DFT results

Formula & Space group & Theory & Remark & Result \\
\hline
CsLiMoBr6 & C2, no. 5 & HSE06 & - & computed band gap 1.31 eV \\
Co3(C4O4)2(OH)2 & C2/m & r2SCAN & - & electron mass (at 28° from [101]) 9.7 m_e; electron mass (along b) 11 m_e; electron mass (at 2° from [10−1]) 16 m_e \\
Sr2ZnPtO6 & R-3, no. 148 & r2SCAN & - & interband ε2 (0.5 eV) 6.6; interband ε2 (0.75 eV) 6.1; interband ε2 (1 eV) 5.5; interband ε2 (1.25 eV) 4.2; interband ε2 (1.5 eV) 4.2; interband ε2 (2 eV) 2.7 \\
Sc8Ru2Pd & Imm2, no. 44 & r2SCAN & - & unscreened plasma energy of free electrons 1.87 eV; least unscreened plasma energy over polarisations 1.29 eV; lowest plasmon 12.26 eV; sunlight absorbed by an opaque piece 48 %; daylight through a 10 nm film 24 %; width of hyperbolic range 0.00 eV \\
RbIF6 & R-3, no. 148 & r2SCAN shifted to the HSE06 gap & - & refractive index at long wavelengths 1.66; electronic permittivity 2.76; refractive index at 589 nm 1.70; birefringence at long wavelengths 0.018; birefringence at 589 nm 0.014; Abbe number 26 \\
La2RuIr3Si4 & P-4m2, no. 115 & r2SCAN & - & colour CIELAB (L*) 70; colour CIELAB (a*) 1; colour CIELAB (b*) 0.00; colour CIELAB (C*) 1 \\
CaYGa2Al2 & P-3m1, no. 164 & r2SCAN & metallic, and in good metals electrons carry most of the heat & bulk over shear modulus 1.33; longitudinal sound speed 5.52 km/s; transverse sound speed 3.38 km/s; mean sound speed 3.73 km/s; Debye temperature 392 K; minimum lattice thermal conductivity 0.85 W/(m K) \\
ZrGa2Al & P4/mmm & r2SCAN & - & formation energy -0.48 eV/atom \\
CaMn3Al9 & C2/m, no. 12 & r2SCAN & - & volume 16.0 Å³/atom \\
Sr2PdSn2O8 & C2/m, no. 12 & r2SCAN & - & elastic constant (C44) 62.6 GPa; elastic constant (C55) 50.3 GPa; elastic constant (C66) 25.1 GPa; elastic constant (C15) 0.1 GPa; elastic constant (C25) -9.1 GPa; elastic constant (C35) -18.8 GPa \\
YZrAs2 & R-3m, no. 166 & r2SCAN & - & volume 22.2 Å³/atom \\
BaPd2InSi & P4/nmm, no. 129 & r2SCAN & - & states at the Fermi level per eV per atom of its element (Ba 5d) 0.67; states at the Fermi level per eV per atom of its element (Pd 4d) 0.28; states at the Fermi level per eV per atom of its element (In 5s) 0.047; states at the Fermi level per eV per atom of its element (In 5p) 0.95; states at the Fermi level per eV per atom of its element (Si 3p) 0.75 \\
Mg4Pd3Pt & R-3m, no. 166 & r2SCAN & - & states at the Fermi level 0.36 per eV per atom \\
YAu4Zn3 & R-3m, no. 166 & r2SCAN & - & nearest neighbours (Au–Zn) 2.63 Å; nearest neighbours (Y–Au) 3.02 Å \\
GdTa3O9 & P21/m, no. 11 & r2SCAN & - & elastic constant (C44) 62.5 GPa; elastic constant (C55) 120 GPa; elastic constant (C66) 78.6 GPa; elastic constant (C15) -0.6 GPa; elastic constant (C25) 13.7 GPa; elastic constant (C35) -3.2 GPa \\
BiFeSc2O6 & R3, no. 146 & r2SCAN+U & - & energy above hull 98 meV/atom; density 6.08 g/cm³; formation energy with spin-orbit coupling -2.595 eV/atom \\
CaMg30FeO32 & P4/mmm, no. 123 & r2SCAN+U & - & volume 9.5 Å³/atom \\
Sr8P5Se & I-4 & r2SCAN+rVV10 & - & plasma frequency 1.43 eV; rms Fermi velocity 1.94 ×10⁵ m/s; resistivity times mean free path 50.7 ×10⁻¹⁶ Ω m²; lowest plasma frequency 1.42 eV; highest plasma frequency 1.47 eV; resistivity times mean free path along best axis 48.4 ×10⁻¹⁶ Ω m² \\
EuBi3V4O16 & P-4m2, no. 115 & r2SCAN & - & electrons per atom (filled shells, Bi 6p) 1.1; band centre from the valence band top (filled shells, Bi 6p) -4.07 eV; electrons per atom (filled shells, V 3d) 2.9; band centre from the valence band top (filled shells, V 3d) -3.28 eV; electrons per atom (filled shells, O 2p) 4.8; band centre from the valence band top (filled shells, O 2p) -2.33 eV \\
Pb2ZnNpO8 & Cmmm, no. 65 & r2SCAN & - & nearest neighbours (Np–O) 2.02 Å; nearest neighbours (Zn–O) 2.07 Å; nearest neighbours (Pb–O) 2.13 Å \\
Hf4Ru2In5 & P2/m, no. 10 & r2SCAN & - & absorption of a small sphere in water (400 to 700 nm) 13 μm²/μm³; absorption of a small sphere in water (700 to 1350 nm) 4.4 μm²/μm³ \\
V4Re & R-3m, no. 166 & r2SCAN & - & interband ε2 (0.5 eV) 103; interband ε2 (0.75 eV) 55; interband ε2 (1 eV) 33; interband ε2 (1.25 eV) 29; interband ε2 (1.5 eV) 29; interband ε2 (2 eV) 25 \\
Cs3SnPSe7 & P-1 & r2SCAN+rVV10 & - & nearest neighbours (P–Se) 2.16 Å; nearest neighbours (Se–Se) 2.34 Å; nearest neighbours (Sn–Se) 2.45 Å; nearest neighbours (Cs–Se) 3.59 Å \\
Zr2Ni3AuAl2 & P3m1, no. 156 & r2SCAN & - & electrons per atom (filled shells, Zr 4d) 3.1; band centre from the Fermi level (filled shells, Zr 4d) -2.47 eV; electrons per atom (filled shells, Ni 3d) 8.8; band centre from the Fermi level (filled shells, Ni 3d) -2.11 eV; electrons per atom (filled shells, Au 5d) 9.5; band centre from the Fermi level (filled shells, Au 5d) -5.82 eV \\
Cs4BiH & C2/c, no. 15 & r2SCAN+rVV10 & - & volume 45.0 Å³/atom \\
CuC6H8O4·2H2O & P-1, no. 2 & r2SCAN+rVV10 & - & field gradient Vzz (Cu) -9.92 ×10²¹ V/m²; field gradient's asymmetry (Cu) 0.08; quadrupole coupling size (Cu) 52.8 MHz; highest NQR line (Cu) 26.4 MHz \\
Rb2UCl6 & P21/c, no. 14 & r2SCAN+U & - & magnetic moment 0.22 μB/atom \\
C28H28P6 & P-1, no. 2 & r2SCAN+rVV10 & - & mean Bader basin volume (C) 11.4 Å³; mean Bader basin volume (H) 6.7 Å³; mean Bader basin volume (P) 22.0 Å³ \\
Mg6NiAg5 & Immm & r2SCAN & - & shear modulus 32.2 GPa; Young's modulus 84.3 GPa; Poisson ratio 0.31; density 5.94 g/cm³; hydrostatic bulk modulus 73.8 GPa; universal anisotropy index 2.6 \\
Sr5Au2Sn & I4/mcm & r2SCAN & - & plasma frequency 1.83 eV; rms Fermi velocity 2.67 ×10⁵ m/s; resistivity times mean free path 42.6 ×10⁻¹⁶ Ω m²; lowest plasma frequency 1.75 eV; highest plasma frequency 1.87 eV; resistivity times mean free path along best axis 41.6 ×10⁻¹⁶ Ω m² \\
HoPd3S4 & Pm-3n & r2SCAN & - & unscreened plasma energy of free electrons 2.54 eV; lowest plasmon 19.71 eV; sunlight absorbed by an opaque piece 62 %; daylight through a 10 nm film 34 %; mean interband ε2 from 800 to 2500 nm 7.4 \\
Ca2IrSi & Amm2, no. 38 & r2SCAN & - & nearest neighbours (Ir–Si) 2.30 Å; nearest neighbours (Ca–Si) 3.02 Å; nearest neighbours (Ca–Ir) 3.03 Å \\